Simulation summary

SrAg₂ in Imma, +3% biaxial strain in the (001) plane / SevenNet-l3i5 (machine-learned potential) / energy relative to the unstrained cell 6.583 meV/atom / mean in-plane stress, positive in tension 1.265 GPa
Co3NiSi8 in I4/mmm, +2% biaxial strain in the (001) plane / PET-OMat-S (machine-learned potential) / energy relative to the unstrained cell 5.956 meV/atom / mean in-plane stress, positive in tension 3.687 GPa
LaB12Pb in P4/mmm, -2% biaxial strain in the (001) plane / PET-MAD-S 1.6 (machine-learned potential) / energy relative to the unstrained cell 9.979 meV/atom / mean in-plane stress, positive in tension -7.828 GPa
Ag2NiGeO4 in Pmm2, +1% biaxial strain in the (001) plane / PET-OMat-S (machine-learned potential) (remark: doubtful: it relaxed to a cell whose proportions differ from the given one's by over 8%) / energy relative to the unstrained cell 1.625 meV/atom / mean in-plane stress, positive in tension 2.190 GPa
α-Si3N4 in P31c, -1% biaxial strain in the (0001) plane / GGA-PBE / energy relative to the unstrained cell 3.274 meV/atom / mean in-plane stress, positive in tension -4.786 GPa
ordered W₀.₅Mo₀.₅ in Pmmm, -1.5% biaxial strain in the (100) plane / MACE-MPA-0 (machine-learned potential) / energy relative to the unstrained cell 14.23 meV/atom / mean in-plane stress, positive in tension -9.780 GPa
LaYAl₂O₆ in I4̄2m, -0.8% biaxial strain in the (001) plane / MACE-MPA-0 (machine-learned potential) / energy relative to the unstrained cell 1.425 meV/atom / mean in-plane stress, positive in tension -2.682 GPa
HfZr₂NbO₈ in Pmm2, +1.5% uniaxial strain along [100] / GGA-PBE / energy relative to the unstrained cell 1.776 meV/atom / uniaxial stress, positive in tension 3.360 GPa
monoclinic ZnWO₄, +4.5% shear strain between [100] and [010] / PET-OMAD-S+D3(BJ) (machine-learned potential) / energy relative to the unstrained cell 2.366 meV/atom / shear stress 1.638 GPa
Al3PAsSb in P3m1, -3% biaxial strain in the (0001) plane / LAK / energy relative to the unstrained cell 23.05 meV/atom / mean in-plane stress, positive in tension -5.193 GPa
SnGeSSe3 in P3m1, -1.6% biaxial strain in the (0001) plane / PBE+D3(BJ) / energy relative to the unstrained cell 5.383 meV/atom / mean in-plane stress, positive in tension -2.317 GPa
ZrSnTe4, sheet, +0.8% uniaxial strain along a shortest lattice vector / PET-OMAD-S (machine-learned potential) / energy relative to the unstrained cell 0.324 meV/atom / uniaxial stress, positive in tension 0.254 N/m
cubic BP, -1.5% uniaxial strain along [111] / GGA-PBE / energy relative to the unstrained cell 3.390 meV/atom / uniaxial stress, positive in tension -6.220 GPa
ordered ZrGe₀.₅Si₀.₅O₄ in I4̄, -3% uniaxial strain along [100], other dimensions held / rigid-ion Morse (force field) / energy relative to the unstrained cell 15.13 meV/atom / uniaxial stress, positive in tension -16.18 GPa
VFe₂Al in Fm3̄m, +1% biaxial strain in the (110) plane / GGA-PBE / energy relative to the unstrained cell 3.094 meV/atom / mean in-plane stress, positive in tension 4.261 GPa
ZB InP, +2% biaxial strain in the (001) plane, other dimensions held / PET-OMat-S+D3(BJ) (machine-learned potential) / energy relative to the unstrained cell 8.559 meV/atom / mean in-plane stress, positive in tension 2.566 GPa
ordered Sn₀.₇₅Ge₀.₂₅O₂ in I4̄2m, +2.4% biaxial strain in the (001) plane, other dimensions held / PET-MAD-S 1.6 (machine-learned potential) / energy relative to the unstrained cell 20.61 meV/atom / mean in-plane stress, positive in tension 11.94 GPa
sinoite (Si₂N₂O), -1.2% uniaxial strain along [100] / DFT-LDA / energy relative to the unstrained cell 1.532 meV/atom / uniaxial stress, positive in tension -3.250 GPa
beta-tridymite SiO2 in P63/mmc, -1.6% biaxial strain in the (10-10) plane / BKS (force field) / energy relative to the unstrained cell 6.562 meV/atom / mean in-plane stress, positive in tension -3.871 GPa
ordered In₀.₃₇₅Ga₀.₆₂₅N in Pm, +0.5% biaxial strain in the (001) plane / PW91 / energy relative to the unstrained cell 0.567 meV/atom / mean in-plane stress, positive in tension 1.341 GPa
Mg2CdIn2SiO8 in Cm, -0.8% biaxial strain in the (001) plane / PET-OMAD-S (machine-learned potential) / energy relative to the unstrained cell 1.056 meV/atom / mean in-plane stress, positive in tension -1.762 GPa
SnSi2O6 in C2/c, -0.5% biaxial strain in the (100) plane / SevenNet-0 (machine-learned potential) / energy relative to the unstrained cell 0.412 meV/atom / mean in-plane stress, positive in tension -1.043 GPa
Ba₂TiSnO₆ in P4/mmm, -0.5% biaxial strain in the (001) plane / DFT-LDA / energy relative to the unstrained cell 0.752 meV/atom / mean in-plane stress, positive in tension -1.866 GPa
PtCu₂Al₃ in P4/mmm, +2.25% shear strain between [001] and [100] / EAM (force field) / energy relative to the unstrained cell 1.003 meV/atom / shear stress 0.965 GPa
ordered Sc₀.₅Al₀.₅N in C2/m, +1.6% biaxial strain in the (010) plane, other dimensions held / CHGNet 0.3.0 (machine-learned potential) / energy relative to the unstrained cell 7.341 meV/atom / mean in-plane stress, positive in tension 7.072 GPa
BiSb3Te6 in R3m, -4.5% biaxial strain in the (0001) plane / CHGNet 0.3.0+D3(BJ) (machine-learned potential) / energy relative to the unstrained cell 6.743 meV/atom / mean in-plane stress, positive in tension -0.753 GPa
Na₆PBi in P6̄m2, +2.25% biaxial strain in the (0001) plane, other dimensions held / RPBE / energy relative to the unstrained cell 4.219 meV/atom / mean in-plane stress, positive in tension 1.000 GPa
ordered Si₀.₃₇₅Ge₀.₆₂₅ in Pmm2, +1.5% biaxial strain in the (100) plane / PET-OMat-S (machine-learned potential) / energy relative to the unstrained cell 4.690 meV/atom / mean in-plane stress, positive in tension 2.230 GPa
Y₂TaAsO₈ in Cm, -3% biaxial strain in the (100) plane, other dimensions held / PET-OMAD-S (machine-learned potential) / energy relative to the unstrained cell 32.05 meV/atom / mean in-plane stress, positive in tension -15.14 GPa
cubic SrTiO₃ in Pm3̄m, +2% uniaxial strain along [110] / GGA-PBE / energy relative to the unstrained cell 3.791 meV/atom / uniaxial stress, positive in tension 5.200 GPa
antifluorite Mg₂Pb, +1.5% biaxial strain in the (001) plane, other dimensions held / GGA-PBEsol / energy relative to the unstrained cell 3.625 meV/atom / mean in-plane stress, positive in tension 1.310 GPa
LiMg₂ in P6₃/mmc, -2% uniaxial strain along [0001] / MEAM (force field) / energy relative to the unstrained cell 1.004 meV/atom / uniaxial stress, positive in tension -0.753 GPa